Computed values

Ca1 O6 V2 [C2/m, monoclinic], under biaxial strain of -3% in the (001) plane by r²SCAN+D3(BJ)-ATM => mean electronic relative permittivity 3.842, long-wavelength refractive index (mean over directions) 1.960
Cr3 Mo1 Nb2 [R-3m, rhombohedral] by rev-vdW-DF2 => density of states within about 0.2 eV of the Fermi level 1.256 states/eV per atom